At the revTPSS level, Sn3GeO8 (Pmm2) (remark: doubtful: it includes the strain energy of another functional's geometry) shows a ΔE relative to the Immm configuration of 6.346 meV/atom.